DFT results

compound & system & functional & remark & relaxed depth of the remaining Br relative to the host's highest atom, positive below [angstrom] & post-relaxation number of broken bonds between the remaining slab atoms & bond formation count in the slab between the remaining atoms, after relaxing \\
\hline
reorganized amorphous Si$_3$N$_4$ network with fluorine and NH present & one impact of a neutral 25 eV Br atom, incident along the normal, aimed at a point 0.1 Å from the highest Si atom, on a line that passes 0.69 Å from F 0.6 Å above the top and 0.10 Å from Si 0.8 Å below the top, slab at 0 K & r2SCAN molecular dynamics & not checked against measurements; one trajectory, not a mean; a learned potential made the glass & -0.9 & 4 & 3 \\